Simulation summary

## amorphous SiO2 with 4.1 OH per nm², C atom (in C7H20NSi, which has no bond to the surface; bonded to 3 H and C; one of 2 alike) of reacted SiMe3(NEt2) (turned into C7H20NSi (with H from the slab, with no bond to the surface)), coverage 0.69 per nm²
HSE06 ΔSCF on r2SCAN+rVV10 geometries results
remark: not checked against measurements; one small patch, and a learned potential made the glass; the surface is metastable, as it has a lower form; other products may be lower
core-level C 1s binding-energy shift (relative to C bonded to 3 H and C in gaseous SiMe3(NEt2)): 0.85 eV